Calculated properties

BaCoRuP2 (I-4m2, no. 119) by DFT-r2SCAN -> electric field gradient (EFG) V_zz at phosphorus nuclei -1.60 ×10²¹ V/m², (V_xx − V_yy)/V_zz at the P site 0.89